1. low-density non-crystalline InGaZnO4 (mass density 4.75 g/cm³), O atom (bonded to 2 Ga; to 2 Ga and 1 Zn without the defect; 3.88 Å from the defect) at interstitial H (charge +1; as a hydroxyl; nearest metals Ga at 2.3 Å, Ga at 2.6 Å, In at 2.7 Å, Ga at 2.9 Å and Ga at 3.1 Å): r2SCAN (remark: such values missed their lab check; a learned potential made the glass; includes a lasting rearrangement of the glass) C_Q(¹⁷O) -5.25 MHz, EFG asymmetry parameter η 0.71